DFT results

ωB97M-V/SMD//B3LYP-D4 gives OH⁻ attack on a Ge(OH)-OGeOH cluster representing GeO with Ge–O bond rupture in aqueous medium (1 M etchant, 3 more waters treated explicitly, associative channel) (remark: this method missed its lab check) a free energy of the product complex with respect to the isolated reactants at 25 °C of -47.0 kJ mol⁻¹.
LC-ωPBE-D3(BJ)/SMD//B3LYP-D4 gives the aqueous cleavage of the Si-N bond of Si(OH)F2-NHSiH3 (a cluster model of silicon nitride) by HO2⁻ (keeping its O-O bond) (3 further explicit waters, etchant at 1 mol/L, associative path) (remark: this method missed its lab check) a free energy of the product complex with respect to the isolated reactants at 25 °C of -54.9 kJ mol⁻¹.